First-principles data

At the PBEsol on HSE06 geometries level, an Ir atom occupying a Si lattice site (IrSi) in beta-Si3N4 (charge -2, spin 1/2, about C1 symmetry, nucleus: Ir with 5 N at 2.01 to 2.43 Å, part of the defect and with the most spin) (remark: transition-metal guests' couplings missed their lab check; the ground state is unsure; much of the isotropic part may be the PAW potential's error; the PAW potential made test molecules' isotropic parts too large; the orbital term is left out, and may be large; the isotropic part lacks core polarization) shows an isotropic ¹⁹³Ir hyperfine coupling a of 24.2 MHz.